1. orthorhombic AsLaNRu2 (No. 63), 99Ru Mössbauer spectroscopy: r2SCAN meta-GGA isomer shift against Ru metal (Ru) -0.45 mm/s, quadrupole coupling (Ru) 0.26 mm/s, field gradient Vzz (Ru) 3.36 ×10²¹ V/m², field gradient's asymmetry (Ru) 0.16
2. monoclinic Cu7In3La2 (No. 10): r2SCAN meta-GGA volume 18.3 Å³/atom
3. tetragonal Mn3Ta2Zr (No. 123): r2SCAN meta-GGA theoretical band gap with spin-orbit coupling 0.00 eV
4. Cr2MnSi (Immm): r2SCAN meta-GGA absorption of a small sphere in water (400 to 700 nm) 7.7 μm²/μm³, absorption of a small sphere in water (700 to 1350 nm) 2.7 μm²/μm³